Simulation summary

According to DFT-r2SCAN, Mg on Ce's site in ceria (CeO2) [Fm-3m] (remark: the spin is unsure; this charge state isn't settled) has a Mg local moment for q = +3 (PAW sphere) of 0.00 Bohr magnetons and a Mg local moment for q = +1 (PAW sphere) of 0.00 Bohr magnetons.